Simulation summary

r2SCAN and r2SCAN+rVV10 predicts that wurtzite lithium iodide (remark: signs depend on the cell's orientation) has a Pockels coefficient (r33) of 1.29 pm/V, a Pockels coefficient (r13) of -0.43 pm/V and a Pockels coefficient (r51) of -0.35 pm/V.
r2SCAN and r2SCAN+rVV10 gives LaInGeS<sub>4</sub> (No. 4) (remark: signs depend on the cell's orientation) a Pockels coefficient (r41) of -0.32 pm/V and a Pockels coefficient (r63) of 0.12 pm/V.
DFT-r2SCAN gives chalcopyrite magnesium silicon diphosphide (remark: signs depend on the cell's orientation) a Pockels coefficient (r63) of -2.39 pm/V and a Pockels coefficient (r41) of -2.35 pm/V.
DFT-r2SCAN predicts that Li<sub>8</sub>N<sub>2</sub>Te (No. 109) (remark: signs depend on the cell's orientation) has a Pockels coefficient (r13) of 0.47 pm/V, a Pockels coefficient (r33) of 0.23 pm/V and a Pockels coefficient (r51) of 0.10 pm/V.